DFT results

Calculations on BaInBi (Pnma) with r²SCAN+rVV10 yield a formation energy of -0.7 eV per atom.

With r²SCAN, we obtain for YZr₃O (Pm3̄m) a formation energy of -1.0 eV per atom.

Calculations on CePtZn (Pnma) with r²SCAN yield a formation energy of -0.9 eV per atom.

With r²SCAN+rVV10, we obtain for Cs₂AgTaTe₄ (Fddd) a formation energy of -0.8 eV per atom.

Calculations on Co₁₀GaB₃ (Fm3̄m) with r²SCAN yield a formation energy of -0.1 eV per atom.

With r²SCAN+rVV10, we obtain for CuInSn₃S₈ (R3m) a formation energy of -0.6 eV per atom.

Calculations on W₃Al₂GeSi₃ (C2) with r²SCAN yield a formation energy of -0.2 eV per atom.

Calculations on SmAg2Si2 (I4/mmm) with r²SCAN yield a formation energy of -0.5 eV per atom.

Calculations on MnCo2Al4 (I4/mmm) with r²SCAN yield a formation energy of -0.4 eV per atom.

Calculations on Tm₂AlSi₂ (Immm) with r²SCAN yield a formation energy of -0.8 eV per atom.

With r²SCANh, we obtain for Zn₈Si₈Sb₃As₁₂P (C2) a formation energy of -0.2 eV per atom.

Calculations on TaNb₂W₂ (Cmcm) with PBEsol yield a formation energy of -0.1 eV per atom.